DFT results

1. C2H4 adsorbed on Si0.5Ge0.5(100), with OH on each dimer's Si and H on its Ge, on alternate sides of the row, coverage 0.82 per nm², reacted: 1 of its C on 1 Si, 1 of its C on 1 Ge, inserted into a surface bond, and in the surface 1 Ge-Si bond opened: RPBE-D3//r2SCAN+rVV10 (remark: not checked against measurements; one random arrangement of the alloy; other products may be lower) ΔE_ads, reactive, from the gas phase (exothermic < 0) -1.05 eV
2. cubic Y₂O₃, Ca atom occupying an Y lattice site complexed with a F atom occupying an O lattice site (Ca(Y)–F(O)), charge +1, spin 1/2, on the Y site with 6 O at a mean 2.28 Å, about C1 symmetry, nucleus: O with 4 Y at 2.26 to 2.34 Å, 2.86 Å from the atom with the most spin: r2SCAN on HSE06 geometries (remark: in a test radical the isotropic part was over 25% off the all-electron value) isotropic hyperfine interaction with the oxygen-17 nucleus -10.3 MHz, ¹⁷O dipolar hyperfine coupling T (A∥ = a_iso + 2T) -12.5 MHz
3. monoclinic ZrO₂(010) sandwiched between TiN(001) electrodes with an excess of 5.5 O atoms/nm², Zr atom (bonded to 6 O at 2.04 to 2.21 Å; bonded to the added O; 3.1 Å into the monoclinic ZrO2(010) from the electrode's outer plane) at interstitial O (4.3 Å into the monoclinic ZrO2(010) from the electrode's outer plane) in a stack: r2SCAN ΔSCF (remark: atoms' shifts narrowly missed their lab check; one small model of the interface; includes a wider rearrangement of the stack; without the defect, a final state screened by an electron from the metal, up to 1 eV under the poorly screened one; a final state screened by an electron from the metal, up to 1 eV under the poorly screened one) change in the same atom's Zr 3d binding energy on introducing the defect -0.44 eV
4. Cd-doped wurtzite ZnO with Cd on 8.33% of cation sites, (0001) film at +2% biaxial strain, one quasi-random Zn44Cd4O48 cell, uniform polarization reversal through the layered hexagonal structure: r2SCAN+rVV10 mean anion displacement relative to the cations 1.100 Å, path-averaged Z* per anion -2.06 e
5. 4H-SiC (P63mc), Gd on C's site, 4H polytype, quasi-cubic (k) C site, charge +2, 1 unpaired electron, Gd relaxed off the site, no free-carrier scattering, 1e20 defects/cm³, averaged over directions: PBEsol (partly with r2SCAN force constants) + T-matrix and Boltzmann transport (remark: the same calculation in r2SCAN missed its lab check on dopants that give free carriers; the defect's scattering is probably a little low; leaves out scattering by the defect's spin or reorientation; may not be converged in the phonon mesh; from a small supercell, whose images affect the defect strongly; rough, as its distortion may be an artifact of one k-point) lattice thermal conductivity at room temperature with a boundary scattering length of 20 nm 19.3 W m⁻¹ K⁻¹, lattice thermal conductivity at room temperature with a boundary scattering length of 100 nm 33.3 W m⁻¹ K⁻¹, lattice thermal conductivity at room temperature with a boundary scattering length of 1000 nm 44.5 W m⁻¹ K⁻¹
6. (001)-oriented ferroelectric PbZr₀.₅Ti₀.₅O₃ film (P4mm) sandwiched between short-circuited VN(001) electrodes, 17 cation planes thick, ending in PbO, ordered alloy, rock-salt VN strained to fit the film, abrupt single-domain model, at the interface that the polarization points away from: r2SCAN+rVV10 (remark: not checked against measurements) number of contacts per unit area between film O and electrode V atoms 6.3 per nm², smallest interatomic separation between film-side O and electrode-side V 1.71 Å, average O(film)–V(electrode) contact distance 1.74 Å, number of contacts per unit area between film Pb and electrode V atoms 6.3 per nm², smallest interatomic separation between film-side Pb and electrode-side V 3.03 Å, average Pb(film)–V(electrode) contact distance 3.03 Å
7. intermediate in the aqueous cleavage of the Si-C bond of Si(OH)F2-CH3 (a cluster model of a low-k organosilicate) by water (helped by NH3), 3 further explicit waters, etchant at 1 mol/L, associative path; at this point: adduct: ωB97M-V/SMD//B3LYP-D4 Wiberg bond index of the Si–C bond to the leaving group 0.77, intrinsic atomic orbital (IAO) charge on the Si center 1.86 e, IAO partial charge of the leaving carbon atom -0.93 e
8. amorphous In-Ga-Zn-O (In:Ga:Zn = 2:3:1), O atom (bonded to 3 Ga; to 3 Ga and 1 Zn without the defect; 2.21 Å from the defect) at an O vacancy (charge +2; the missing O was bonded to 3 In and 1 Ga; nearest metals In at 2.4 Å, In at 2.4 Å, In at 2.5 Å, Ga at 2.6 Å and Ga at 2.6 Å): DFT (r2SCAN) (remark: not checked against measurements; a learned potential made the glass; includes a lasting rearrangement of the glass; without the cell's charged background, about 0.2 eV higher per unit of positive charge; with the core hole its sign may differ) ΔEB(O 1s, initial state) with respect to the pristine-film O average 0.65 eV, defect-induced initial-state shift in the O 1s binding energy of the same atom 0.34 eV